Simulation summary

cobalt(0001)/TiO2-terminated barium titanate (001) (cubic perovskite structure) interface
functional: r2SCAN+rVV10
spacing: 1.91 Å

hexagonal beryllium oxide (10-10)/tetragonal magnesium silicon arsenide (110) junction
functional: r2SCAN+rVV10
work of separation: 0.971 J/m²
shortest distance across: 1.82 Å
interface dipole: -0.870 eV

Cu3Au(111) on SrF2(111) (fluorite structure)
functional: r2SCAN+rVV10 with HSE06 band edges
electron barrier: 3.68 eV

ordered Mg0.5Hg0.5Se in Pmn21
functional: DFT-HSE06
complexity factor of the electrons in HSE06: 0.9
electron mass in HSE06, in the lightest direction: 0.13 mₑ
electron mass in HSE06, in the heaviest direction: 0.16 mₑ
least vertical distance from the electrons' band to the next, near its edge, in HSE06: 2.17 eV
assured complexity factor of the electrons in HSE06: 0.9
assured density-of-states mass of the electrons in HSE06: 0.14 mₑ

rhombohedral Sb2Te2Se(0001)/orthorhombic potassium cuprate(III) (010) junction
functional: r2SCAN+rVV10
work of separation: 0.168 J/m²
shortest distance across: 3.47 Å
interface dipole: 1.28 eV

monolayer molybdenum ditelluride/yttrium(0001) interface
functional: r2SCAN+rVV10 with HSE06 band edges
remark: this method failed a lab check: a barrier's change between two contacts, against spectra
electron barrier: 0.703 eV
hole barrier: 0.673 eV

tetragonal magnesium fluoride (100)/tetragonal CdZnTe2(112) [zincblende (110)], fit 3
functional: r2SCAN+rVV10 with HSE06 band edges
valence offset (film less substrate): -5.67 eV
conduction offset (film less substrate): 2.44 eV

AlGaN (43.75% Al)/AlGaN (93.75% Al) heterostructure, strained to AlN (0001)
functional: HSE06 with spin–orbit coupling
remark: this method failed a lab check: barrier for holes
hole barrier from the first layer into the second: 0.451 eV

tetragonal Cu2ZnSiTe4(001)/cubic barium stannate (100)
functional: r2SCAN+rVV10 with HSE06 band edges
valence offset (film less substrate): 1.79 eV
conduction offset (film less substrate): 0.0791 eV

β-Ga2O3/β-(Al0.375Ga0.625)2O3 heterostructure, strained to β-(Al0.375Ga0.625)2O3 (001)
functional: a dielectric-dependent hybrid with spin–orbit coupling
electron barrier from the first layer into the second: 0.687 eV
theoretical first layer's gap: 5.21 eV
theoretical second layer's gap: 5.94 eV

bilayer with tin monosulfide on top of gallium(II) sulfide
functional: HSE06 with r2SCAN's spin-orbit shift
theoretical lower sheet's gap: 3.30 eV
theoretical upper sheet's gap: 2.13 eV

monolayer arsenene/thallium(10-10) interface
functional: r2SCAN+rVV10
unrelaxed work of separation: 0.386 J/m²
spacing: 2.93 Å
work function of the contact: 3.66 eV
change of vacuum level on adding the sheet: 0.435 eV

face-centered cubic aluminum(100)/high-temperature barium metasilicate (001) junction
functional: r2SCAN+rVV10
shortest distance across: 1.83 Å
interface dipole: 2.83 eV

tetragonal Mn2Au(001)/tetragonal barium triselenide (001) junction
functional: r2SCAN+rVV10
remark: this method failed a lab check: work of separation
work of separation: 2.62 J/m²

anti-K2NiF4-type Ca4Bi2O(001)/cubic magnesium sulfide (100)
functional: r2SCAN+rVV10 with HSE06 band edges
valence offset (film less substrate): 2.79 eV
conduction offset (film less substrate): -0.117 eV

cubic lanthanum monosulfide (100)/bixbyite holmium oxide (110) junction
functional: r2SCAN+rVV10
shortest distance across: 2.42 Å
interface dipole: 0.878 eV